Calculated properties

Crystal  Space group  System  Theory  Surface energy [J/m²]
Ag3SF2  Immm, #71  (010) slab, d_slab = 4.9 Å  PET-MAD-S 1.6 (machine-learned potential)  0.5